Computed values

| Formula | Case | Method | Remark | Stable charge state q for any E_F in the a-InGaZn₄O₇ gap [e] |
|---|---|---|---|---|
| near-interfacial V_O in an amorphous HfO₂/InGaZn₄O₇ bilayer, both layers amorphous | 2.7 Å into the a-InGaZn₄O₇ from interface 1 | r2SCAN meta-GGA | one site in one model; shallow levels aren't counted; includes a wider rearrangement of the stack; a lower structure may be missing | 2 |
| interstitial H near the interface of amorphous Al2O3 on amorphous InGaZn4O7 | 4.0 Å into the amorphous Al2O3 from interface 1, bonded to 1 O at charge +1, bonded to 2 Al at charge -1 | HISS | one site in one model; shallow levels aren't counted | 1 |